Simulation summary

Compound, Space group, Case, Method, Remark, (0/1-) thermodynamic transition level above the valence band edge [eV], (0/1-) thermodynamic transition level below the conduction band edge [eV]
CuNbO3, C2/m, "N on O's site, site 4i at 0.13 0 0.44", r2SCAN with HSE06 band edges, further charges may be stable, 0.48, 1.72